Crystal & Symmetry & System & Functional & Remark & Result & experiment \\
\hline
Ba5Si2N6 & P212121 & Va_Si, position 4a, x/a = 0.19, y/b = 0.38, z/c = 0.15 & r2SCAN with HSE06 band edges & - & unpaired electrons (charge +4) 0.00; unpaired electrons (charge +2) 0.00; unpaired electrons (charge +1) 1 & - \\
Cu2ZnSn0.375Ge0.625S4 & Pmn21 & random solid solution & DFT-r2SCAN & - & formation energy -0.56 eV per atom & - \\
monoclinic ZrO2 & P21/c & C on O's site next to Hf on Zr's site & DFT-r2SCAN & - & lowest energy found relative to the nearest pair (charge -2, 3.88 Å apart) -0.05 eV; lowest energy found relative to the nearest pair (charge -2, 4.05 Å apart) -0.04 eV; lowest energy found relative to the nearest pair (charge -2, 4.27 Å apart) -0.06 eV; lowest energy found relative to the nearest pair (charge -2, 4.4 Å apart) -0.06 eV; lowest energy found relative to the nearest pair (charge -2, 4.47 Å apart) -0.05 eV; lowest energy found relative to the nearest pair (charge -2, 4.52 Å apart) -0.04 eV & - \\
Fr3Lu(PO4)2 & P-3m1 & Va_Fr, Wyckoff 2d, x = 1/3, y = 2/3, z = 0.23 & r2SCAN with HSE06 band edges & further charges may be stable & zero phonon line (electron capture at charge 0) 4.76 eV; relaxation energy (electron capture at charge 0) 1.33 eV; mean phonon energy (electron capture at charge 0) 72 meV; lower bound on the Huang Rhys factor (electron capture at charge 0) 18.6; classical barrier to nonradiative capture (electron capture at charge 0) 2.20 eV; emission peak if radiative (electron capture at charge 0) 3.43 eV & - \\
ZrHTeI & R3m & - & r2SCAN+rVV10 & - & calculated least direct gap 1.97 eV; calculated band gap with spin-orbit coupling 1.27 eV & - \\
chalcopyrite cadmium germanium phosphide (110) surface & I-42d & outermost layer P, subsurface CdGe, from the bulk band edges & DFT-r2SCAN & - & electron affinity 4.09 eV & CdGeP2 (chalcopyrite, I-42d): electron affinity 3.98 eV \\
Ir-Mn-Ga compound Ir2MnGa & Fm-3m & (100) surface, outermost layer 2 Ir, subsurface MnGa & DFT-r2SCAN & - & work function 4.90 eV & - \\
scandium germanide (Sc5Ge4) & Pnma & Va_Ge^{×}, lattice site 8d, (x, y, z) = (0.22, 0.04, 0.03), μ_Ge at the Ge-rich limit & DFT-r2SCAN & - & unrelaxed formation energy 2.55 eV; change of net moment 0.0 μB & - \\